Computed values

| Compound | Symmetry | System | Theory | Remark | Calculated E_gap [eV] |
|---|---|---|---|---|---|
| Sr2Ca4La | P3m1 | (11-20) facet, thickness t = 3.9 Å | DFT-HSE06 | - | 0.00 |
| EuAgSeF | - | (101)-oriented film, ~11 Å thick, outermost Se replaced by Te | DFT-HSE06 | doubtful | 0.62 |